{"formula": "SnNi2Hf2", "sg": "P4/mbm", "xc": "GGA-PBE", "formation enthalpy [eV per atom]": -0.57}
{"formula": "ordered Ga2Se1.5Te1.5", "sg": "Cm", "xc": "LDA", "formation enthalpy [eV per atom]": -0.25}
{"formula": "ordered AlTe0.5Se0.5", "sg": "R3m", "xc": "RPBE+D3", "formation enthalpy [eV per atom]": -0.52}
{"formula": "NbTa2C3", "sg": "Amm2", "xc": "SevenNet-0 (machine-learned potential)", "formation enthalpy [eV per atom]": -0.23}
{"formula": "Al6Ni2TaTi3", "sg": "P2/m", "xc": "PET-OMat-S (machine-learned potential)", "formation enthalpy [eV per atom]": -0.43}
{"formula": "Zn6SSe5", "sg": "Cm", "xc": "GGA-PBE", "formation enthalpy [eV per atom]": -0.72}
{"formula": "InCa2N", "sg": "Cmcm", "xc": "GGA-PBE", "formation enthalpy [eV per atom]": -0.69}
{"formula": "Cu6NBr3", "sg": "Fm-3m", "xc": "GGA-PBEsol", "formation enthalpy [eV per atom]": 0.24}
{"formula": "Fe2Co3", "sg": "C2/m", "xc": "GGA-PBEsol", "formation enthalpy [eV per atom]": 0.05}
{"formula": "Ta3Nb3C2S4", "sg": "P-3m1", "xc": "rev-vdW-DF2", "remark": "doubtful: it includes the strain energy of another functional's geometry", "formation enthalpy [eV per atom]": -0.71}
{"formula": "CuNi", "sg": "P4/nmm", "xc": "PET-OMat-S (machine-learned potential)", "formation enthalpy [eV per atom]": 0.01}
{"formula": "CaSrCs5P3", "sg": "I-4m2", "xc": "PET-OMat-S+D3(BJ) (machine-learned potential)", "formation enthalpy [eV per atom]": -0.48}
{"formula": "Sn3ZrS7Te", "sg": "R3m", "xc": "SevenNet-0 (machine-learned potential)", "formation enthalpy [eV per atom]": -0.63}
{"formula": "Cd3Zn2S5", "sg": "R3m", "xc": "PBE+SOC", "remark": "doubtful: it includes the strain energy of another functional's geometry", "formation enthalpy [eV per atom]": -0.67}
{"formula": "Pb7Si", "sg": "P3m1", "xc": "r²SCAN+D3(BJ)", "remark": "doubtful: it includes the strain energy of another functional's geometry", "formation enthalpy [eV per atom]": 0.34}
{"formula": "WHfC", "sg": "P3m1", "xc": "GGA-PBEsol", "formation enthalpy [eV per atom]": -0.45}
{"formula": "Co3Ni2Ag", "sg": "P-3m1", "xc": "rSCAN", "remark": "doubtful: it includes the strain energy of another functional's geometry", "formation enthalpy [eV per atom]": 0.16}
{"formula": "spinel SnCd2O4", "xc": "SevenNet-l3i5 (machine-learned potential)", "formation enthalpy [eV per atom]": -1.22}
{"formula": "CuGaSTe", "sg": "I212121", "xc": "GGA-PBEsol", "remark": "doubtful: it includes the strain energy of another functional's geometry", "formation enthalpy [eV per atom]": -0.37}
{"formula": "MnCo2", "sg": "P-3m1", "xc": "GGA-PBEsol", "formation enthalpy [eV per atom]": 0.05}
{"formula": "Sc4BN5", "sg": "C2/m", "xc": "GGA-PBE", "formation enthalpy [eV per atom]": -1.12}
{"formula": "RbKNb2O6", "sg": "P4/mmm", "xc": "TPSS", "remark": "doubtful: it includes the strain energy of another functional's geometry", "formation enthalpy [eV per atom]": -2.51}
{"formula": "rock-salt TiN", "xc": "SCAN", "formation enthalpy [eV per atom]": -1.99, "experiment": "formation enthalpy = -338 kJ/mol (cubic, 298 K)"}
{"formula": "Mn5FeGe2", "sg": "Amm2", "xc": "GGA-PBEsol", "formation enthalpy [eV per atom]": -0.11}
{"formula": "ZrHfSiGeO8", "sg": "Cm", "xc": "vdW-DF", "remark": "doubtful: it includes the strain energy of another functional's geometry", "formation enthalpy [eV per atom]": -2.85}
{"formula": "B3AlN2As2", "sg": "P3m1", "xc": "GGA-PBEsol", "formation enthalpy [eV per atom]": -0.19}
{"formula": "NiCoIrW", "sg": "Pmmm", "xc": "TPSS", "formation enthalpy [eV per atom]": -0.09}
{"formula": "Al3NP2", "sg": "P3m1", "xc": "revPBE", "remark": "doubtful: it includes the strain energy of another functional's geometry", "formation enthalpy [eV per atom]": -0.55}
{"formula": "SrCaLi2H6", "sg": "P4/mmm", "xc": "GGA-PBEsol", "formation enthalpy [eV per atom]": -0.55}
{"formula": "SnHfPb2O6", "sg": "P4/mmm", "xc": "GGA-PBEsol", "formation enthalpy [eV per atom]": -2.05}
{"formula": "NiCdAg3Se4", "sg": "P-43m", "case": "spins ferromagnetic", "xc": "RPBE", "formation enthalpy [eV per atom]": 0.02}
{"formula": "wurtzite ZnSe", "sg": "P6_3mc", "xc": "GGA-PBE", "formation enthalpy [eV per atom]": -0.70, "experiment": "ZnSe (F-43m): formation enthalpy = -159.1 kJ/mol (298 K)"}